Calculated properties

- orthorhombic SrCu2O3 (space group Cmmm), +1.5% axial strain in the [001] direction: DFT (PBEsol) average DOS within approximately ±0.2 eV of the Fermi level 0.312 states/eV per atom, strain energy 0.665 meV atom⁻¹, applied uniaxial stress (σ > 0 for tension) 1.438 GPa
- rhombohedral Cr2TiZr2N5 (space group R3m): DFT (PBEsol) average DOS within approximately ±0.2 eV of the Fermi level 0.325 states/eV per atom, electron spin polarization in an energy window around EF -16.46 %, maximum atom-resolved spin moment 1.822 μB